First-principles data

Compound	Space group	Case	Theory	Result
Hf4Zr3N7	R-3m	-0.5% uniaxial strain along [0001]	DFT (PBEsol)	electronic DOS in a window of about ±0.4 eV centered on the Fermi energy 0.299 states/eV per atom; energy difference ΔE with respect to the unstrained lattice 0.322 meV atom⁻¹; stress along the uniaxial loading direction (positive for tension) -1.710 GPa
K2TaNbO6	R3m	at 6 GPa	DFT (PBEsol)	cell volume per atom 12 Å³ per atom